Computed values

With DFT (PBEsol), we obtain for trigonal TaNbVN₃ in P3m1, #156 (at 4 GPa) a V/N of 9.7 Å3/atom.
With DFT (PBEsol), we obtain for monoclinic In₃Ga₂As₂Sb₃ in Cm, #8 (-0.75% uniaxial strain along [100]) a V/N of 29.3 Å3/atom.